Calculated properties

| Formula | Space group | Theory | Remark | net magnetic moment μ [Bohr magnetons per atom] |
|---|---|---|---|---|
| Hf3TiO8 | P-1 | r2SCAN | - | 0.00 |
| Ag₅Sc₄Tm | P4/mmm, #123 | r2SCAN | 4f moments left out | 0.00 |
| Hf2TiO6 | P42/mnm | r²SCAN0 | - | 0.00 |
| ThBaN₂ | P6₃/mmc, #194 | PBEsol | - | 0.00 |